ScAlP (space group P2$_{1}$/c); r2SCAN+rVV10; formation energy from the elements -1.1 eV atom⁻¹
CoFeSe$_{3}$ (space group P2$_{1}$/m); r2SCAN+rVV10; formation energy from the elements -0.3 eV atom⁻¹